Simulation summary

According to LDA, Y2IrNi (space group Fm-3m) has a density of states within about 0.2 eV of the Fermi level of 0.566 states/eV per atom and a mean Fermi velocity of 5.827 10⁵ m/s.

At the r²SCAN level, K3In2Br5(110) (space group I4/mmm) (13.0 Å thick layer) shows an ionization energy of 4.9 eV.

According to GGA-PBEsol, TiTaSb(001) (space group I4/mmm) (21.4 Å thick layer) has a theoretical band gap of 0.0 eV.

At the r²SCAN level, MgZn2Se3 (space group I-4m2) shows a theoretical band gap of 2.2 eV.